- MgZnO2 [P-4m2], +1.8% shear strain between [110] and [001]: rigid-ion Morse (force field) minimum optical phonon frequency ω_min at the Γ point (imaginary modes negative) 125.6 1/cm
- PbAl₂TiO₆ [P4/mmm, No. 123]: MACE-MPA-0 (machine-learned potential) minimum optical phonon frequency ω_min at the Γ point (imaginary modes negative) -334.3 1/cm
- 1T-SnSe₂ [P3̄m1, No. 164], +2% biaxial strain in (0001), no Poisson relaxation: PBE+D3(BJ) minimum optical phonon frequency ω_min at the Γ point (imaginary modes negative) 121.9 1/cm
- Fe₃Co₅ [Amm2, No. 38]: SevenNet-l3i5 (machine-learned potential) minimum optical phonon frequency ω_min at the Γ point (imaginary modes negative) 91.08 1/cm
- Zr₃Si₃N₈ [R3̄m, No. 166]: SevenNet-0 (machine-learned potential) minimum optical phonon frequency ω_min at the Γ point (imaginary modes negative) 139.3 1/cm
- zinc-blende GaBi [F-43m], -2% biaxial strain in the (110) plane: PBE minimum optical phonon frequency ω_min at the Γ point (imaginary modes negative) 172.6 1/cm
- ordered HgBeS₁.₅Se₀.₅ [P3m1, No. 156]: PBE minimum optical phonon frequency ω_min at the Γ point (imaginary modes negative) 17.62 1/cm
- defect chalcopyrite ZnGa₂Se₄ [I4̄, No. 82]: PBE minimum optical phonon frequency ω_min at the Γ point (imaginary modes negative) 77.02 1/cm, average ε_∞ 7.704, directionally averaged long-wavelength refractive index 2.776